| formula | space group | functional | remark | result |
|---|---|---|---|---|
| Sn2STe | No. 31 | SCAN+rVV10 | - | volume 28.5 Å3/atom |
| K2CdGeTe4 | No. 82 | r2SCAN meta-GGA | without LO-TO splitting | highest optical phonon frequency at Γ 225 cm^-1 |
| K2TeBr4I2 | No. 12 | PET-OMAD-S+D3(BJ) (machine-learned potential) | without LO-TO splitting | highest optical phonon frequency at Γ 199 cm^-1 |
| Li2MgZnN2 | No. 160 | DFT (PBEsol) | - | static dielectric constant κ 12.8 |